- ordered Cd0.5Hg0.5S0.5Se0.5 (P3m1), Sb-on-Se substitution (Sb_Se), 1/9 substitution: PBE+D3(BJ) (remark: doubtful: it includes the strain energy of another functional's geometry) substitution energy 2.02 eV